DFT results

We ran RPBE on a normal Si-Si bond near the SiO<sub>2</sub>/Si<sub>0.25</sub>Ge<sub>0.75</sub>(001) interface (relaxed Si<sub>0.25</sub>Ge<sub>0.75</sub>) (0.7 Å into the Si0.25Ge0.75 from interface 2, total charge 0, reaction: Si-Si + HF → Si-F + H-Si) (remark: one path at one site in one model; an end point may not be fully relaxed; not checked against measurements) and found that its forward barrier is 1.62 eV, its reverse barrier is 1.52 eV and its reaction energy (final less initial state) is 0.10 eV.
When a surface Mo atom (bonded to 10 Mo, and to Zn of the adsorbate; level with the adsorbate-free surface's top heavy atom; one of 3 alike) beside intact adsorbed ZnMe2 on Mo(110) (clean surface) (θ = 0.89 nm⁻²) is calculated with r2SCAN ΔSCF on r2SCAN+rVV10 geometries (remark: its lab check passed, but had no case like this; at best metastable, as a reacted form is lower), the core-level Mo 3d5/2 binding energy (from the Fermi level, calibrated to one measured line) is 227.67 eV, the core-level Mo 3d5/2 binding-energy shift (relative to the substrate's own line) is -0.22 eV, the initial-state part of the Mo 3d5/2 shift (relative to the substrate's own line) is -0.09 eV and the final-state (screening) part of the Mo 3d5/2 shift (relative to the substrate's own line) is -0.13 eV.
When interstitial ruthenium within the layer of free-standing single-layer 2H-WS<sub>2</sub> is calculated with rev-vdW-DF2 (remark: the same atoms are lower as another defect; not checked against measurements), the binding energy of the free neutral atom to the sheet (positive if bound) is 1.44 eV.
We ran r2SCAN on HSE06 geometries on N on O's site next to interstitial Cu in α-Al2O3 [R-3c] (charge +1, spin 1/2, about C1 symmetry, nucleus: O with 4 Al at 1.89 to 2.06 Å and 1 Cu at 2.03 Å, 2.03 Å from the atom with the most spin) (remark: in a test radical the isotropic part was over 25% off the all-electron value) and found that its isotropic ¹⁷O hyperfine coupling a is -22.4 MHz and its axial ¹⁷O hyperfine coupling b (A∥ = a + 2b) is -8.26 MHz.
We ran HSE06 on r2SCAN geometries on an O atom (bonded to 2 In and 2 Ga; to 1 In and 2 Ga without the defect; 3.80 Å from the defect) at interstitial H (charge -1; as a hydroxyl; nearest metals Ga at 2.5 Å, Ga at 2.6 Å, In at 2.6 Å, Ga at 2.8 Å and In at 2.8 Å) in amorphous In-Ga-O with In:Ga = 1:2 (remark: such values missed their lab check; a learned potential made the glass; metals trap two of the electrons, and in HSE06 such forms are almost never as stable as charge +1; includes a lasting rearrangement of the glass) and found that its quadrupole coupling C_Q of ¹⁷O is -2.81 MHz.
When In diffusing by the vacancy mechanism in cubic Ru1 Si1 [Pm-3m] (substituting for Si, as a complex with a vacant Si site) is calculated with DFT (r2SCAN), the Bader charge of In (at the transition state) is 0.73 e, the magnetic moment of In (at the transition state) is 0 μB, the relaxation volume (at the transition state) is 8.4 Å³ and the shortest In-Ru distance (at the transition state) is 2.40 Å.
We ran optB88-vdW//rev-vdW-DF2 on HfNF<sub>3</sub>* dissociation to HfF<sub>3</sub>* and N* on HfN(100) with mixed Hf/N termination (remark: this method puts whole depositions too far uphill) and found that its reaction energy (each species adsorbed separately) is 2.59 eV.
We ran DFT (PBEsol) on the band of the O-H stretch of OH bonded to Hf and Si (one mode per cell) at the reacting site after the step Hf-O-H* + ZnEt2 → Hf-O-ZnEt* + C2H6 (earlier: HfCl4 binds at O-H and loses Cl as HCl, then H2O replaces the grafted group's Cl with OH, releasing HCl (three times)) on alpha-cristobalite SiO<sub>2</sub> (101) surface carrying 4.9 × 10¹⁴ single silanols/cm² (cell area 1.6 nm²) (remark: such values missed their lab check in r2SCAN+rVV10; another conformer than in r2SCAN+rVV10; the product may have lower forms) and found that its harmonic wavenumber is 3496 cm-1.
When the nearest metal to an H on metal at interstitial H (charge -1) in amorphous In-Ga-O with In:Ga = 2:1 is calculated with r2SCAN ΔSCF (remark: not checked against measurements; a learned potential made the glass; without the cell's charged background, about 0.2 eV higher per unit of positive charge; some sites include a lasting rearrangement of the glass; most sites probably have a lower form), the core-level In 3d binding-energy shift (relative to its element's mean in the defect-free film, mean over 21 sites where that is In) is -0.15 eV, the core-level In 3d binding-energy shift (relative to its element's mean in the defect-free film, lowest of 21 sites where that is In) is -0.68 eV, the core-level In 3d binding-energy shift (relative to its element's mean in the defect-free film, highest of 21 sites where that is In) is 0.46 eV, the core-level In 3d binding-energy shift (relative to its element's mean in the defect-free film, mean over the 4 sites where it's bonded to 4 O and 1 H) is -0.08 eV, the core-level In 3d binding-energy shift (relative to its element's mean in the defect-free film, mean over the 14 sites where it's bonded to 5 O and 1 H) is -0.20 eV and the core-level In 3d binding-energy shift (relative to its element's mean in the defect-free film, mean over the 3 sites where it's bonded to 6 O and 1 H) is 0.01 eV.
We ran r2SCAN on r2SCAN+rVV10 geometries on a free-standing (011) film of 8 cation layers cut from polar orthorhombic (Pca21) ZrO2 (polar axis c, with 3 H2O taken up on each face per 38 Å² cell) (remark: the same calculation in r2SCAN+rVV10 missed its lab check; includes the effect of the field from its faces' net charge; the bare film is only metastable) and found that its energy change from the bare film (per H2O taken up, negative if favorable) is -1.348 eV.
We ran harmonic transition-state theory on r2SCAN+rVV10//rev-vdW-DF2 on the reaction W(C6H6)* → W(cyclo[CCHCHCHCHCH])* + H* on W(110) (remark: the same calculation in rev-vdW-DF2 missed its lab check on barriers; an adsorbate's ring lies on the surface, and has nearly left its metal) and found that its log10 of the forward rate constant in s⁻¹ (200 °C) is 4.9, its log10 of the forward rate constant in s⁻¹ (300 °C) is 6.4, its log10 of the forward rate constant in s⁻¹ (400 °C) is 7.5 and its log10 of the backward rate constant in s⁻¹ (300 °C, per site at unit coverages) is -0.2.
We ran r2SCAN+rVV10 on a shorted thin-film capacitor of wurtzite-structured Al<sub>0.67</sub>Sc<sub>0.33</sub>N(0001) with Ti-terminated TiN(111) as top and bottom electrodes (8 cation planes thick, ordered alloy with zigzag chains of the rarer cation, rock-salt TiN strained to fit the film, abrupt single-domain model, with Sc in place of all the outermost cations at its top interface, polarized away from the top interface) (remark: not checked against measurements; the electrode is strained by up to 5.6%; carriers spilled into the film in r2SCAN+rVV10, so barriers and fields reflect a pinned band edge, not the interface) and found that its shift of the top interface's electron barrier from the stoichiometric interface's is -1.38 eV.
When the aqueous cleavage of the Si-O bond of SiF2-O in the ring SiF2O(SiH2O) (a cluster model of strained SiO2) by water (helped by H3PO4) (3 further explicit waters, etchant at 1 mol/L, associative path) is calculated with r2SCAN-D4/SMD//B3LYP-D4 (remark: this method missed its lab check; in ωB97M-V/SMD it lies below a neighboring minimum, so is no barrier from that side), the Gibbs energy of the second transition state relative to the separated reactants (Si-O breaks and 2 H transfers, 25 °C) is -43.4 kJ/mol.
When Se<sub>C</sub> in 4H-SiC [P6<sub>3</sub>mc] (4H, q = +2, C site (4 × Si at 1.89 Å)) is calculated with DFT (r2SCAN), the Bader charge of Si (mean over 3 atoms 2.2 Å from the defect's centre) is 2.69 e, the Bader charge of Si (one atom 2.3 Å from the defect's centre) is 2.71 e, the Bader charge of C (mean over 9 atoms 3.1 Å from the defect's centre) is -2.73 e, the Bader charge of C (mean over 3 atoms 3.2 Å from the defect's centre) is -2.72 e and the Bader charge of Si (one atom 3.2 Å from the defect's centre) is 2.73 e.
We ran hybrid DFT (HSE06) on vacancy-compensated Tm-doped Hf<sub>0.5</sub>Zr<sub>0.5</sub>O<sub>2</sub> (monoclinic, P21/c) with 6.25% Tm on cation sites and 1.56% vacancies on O sites (zero external stress, random alloy modelled by one Hf<sub>15</sub>Zr<sub>15</sub>Tm<sub>2</sub>O<sub>63</sub> SQS) (remark: not checked against measurements; 4f levels left out) and found that its calculated band gap (counting any defect levels) is 5.29 eV.
When the reaction Ru(C6H6)(chd)(g) + 6 NH3(g) → Ru(s) + C6H6(g) + 6 HCN(g) + 10 H2(g) (chd: 1,3-cyclohexadiene) is calculated with rev-vdW-DF2 (remark: this method missed its lab check, putting depositions too far uphill), the electronic reaction energy is 11.86 eV, the reaction free energy with each gas at 1 bar (200 °C) is 3.05 eV, the reaction free energy with each gas at 1 bar (300 °C) is 1.70 eV and the reaction free energy with each gas at 1 bar (400 °C) is 0.32 eV.
We ran r2SCAN + one-dimensional multiphonon theory with HSE06 coupling on Au<sub>Al</sub> in wurtzite AlN [P6<sub>3</sub>mc] (total magnetic moment 1 μB for q = -1 and 0 μB for q = -2) (remark: the carrier changes its orbital on the way; from an extrapolated curve; other routes probably dominate; such values missed their lab check badly, and real capture can be far faster) and found that its direct multiphonon capture cross-section at 300 K (hole capture at charge -2) is 2.4e-19 cm².
We ran r2SCAN+rVV10 on a rutile TiO<sub>2</sub> supercell (16 formula units) with 1 Mg and 2 Sb substituting for Ti atoms (most stable ordering identified (Cm), optimized at zero stress) (remark: not checked against measurements; the rutile cell can't hold a distortion that may lower it; its symmetry isn't settled) and found that its calculated band gap is 2.23 eV.
We ran rev-vdW-DF2 on Al(CH3CH(CH2)CH3)3 adsorbed on Al/Sc-terminated Al3Sc(111) precovered with 5.4 I per nm² (2.03 nm² cell) (remark: this method missed its lab check on clean surfaces) and found that its adsorption energy (negative if bound) is -0.78 eV.
When a shorted capacitor of polar (Pca21) HfO2 (001) between Zr-ended ZrB2(0001) electrodes (8 cation planes thick, AlB2-type ZrB2 strained to fit the film, abrupt single-domain model, polarization counted from cubic fluorite) is calculated with HSE06 band edges on the r2SCAN+rVV10 line-up (remark: this method missed its lab check), the electron barrier (interface that the polarization points away from) is 1.58 eV, the electron barrier (interface that the polarization points toward) is 0.94 eV, the hole barrier (interface that the polarization points away from) is 4.53 eV and the hole barrier (interface that the polarization points toward) is 5.17 eV.
We ran BEEF-vdW on rev-vdW-DF2 geometries on an ordered monolayer of the phosphonic acid C6H7O3P (R-PO(OH)2 → RPO3* + H2, R = phenyl) on unmodified nickel (111) (3.21 molecules/nm², 1 per cell) (remark: not checked against measurements) and found that its reaction energy per molecule (from the uncoated surface and the gas, negative if favourable) is -0.60 eV and its work function of the uncoated surface is 5.28 eV.
When F<sub>S</sub> in 2H-MoS<sub>2</sub> (total magnetic moment 0 μB for q = +1 and 1 μB for q = 0) is calculated with DD-r2SCAN, the mass-weighted displacement ΔQ between the charge states (+1/0) is 2.29 amu^½ Å and the largest displacement of an atom between the charge states (+1/0) is 0.30 Å.
When the splitting of NbO(OH)2-ONbO(OH)2 (Nb2O5 model cluster) at the Nb–O bond by H2O2 (its O–O bond remaining unbroken) under aqueous conditions (3 additional explicit water molecules, 1 M etchant, pathway in which the metal first binds the incoming group) is calculated with r2SCAN-D4/SMD//B3LYP-D4 (remark: this method missed its lab check; the change with temperature is unreliable; another path, with a much lower barrier, may be taken instead; rough, as its top isn't a saddle; the metal has fewer neighbors than in many solids, so may react far more easily than its film; the metal may hold too few waters; ωB97M-V's barriers on metals are below measured ones; forms with a further bridge, which can be much lower, were left out), the log10 of the Eyring rate per bond in s⁻¹ (80 °C, 1 mol/L of etchant) is 7.8.
We ran HSE06 (relaxed in HSE06) + transition-state theory with r2SCAN prefactors on amorphous indium gallium zinc oxide (In:Ga:Zn = 1:1:2 in atomic ratio) with interstitial hydrogen (structure 8, 162 atoms per cell) (remark: a learned potential made the glass; the activation energy is too high, to judge by measurements) and found that its log10 of the diffusivity's Arrhenius prefactor in cm²/s (charge +1, 100 to 400 °C) is -1.9.